Simulation summary

## Cl9InLiNb3(01-1) [P-1, No. 2], Cl-terminated, with Cl, Cl and Li beneath, from the bulk band edges
r²SCAN results
ionization energy: 5.11 eV

## F6NiRh(0001) [R-3, No. 148], Ni-terminated, with 3 F beneath, from the bulk band edges
HSE06 results
ionization energy: 11.31 eV

## BiCa2(101) [I4/mmm, No. 139], Ca-terminated, with Ca and Bi beneath, from the bulk band edges
HSE06 results
ionization energy: 2.98 eV

## Ir3LaSi7(11-23) [R-3c, No. 167], Si-terminated, with La beneath, from the bulk band edges
HSE06 results
ionization energy: 3.35 eV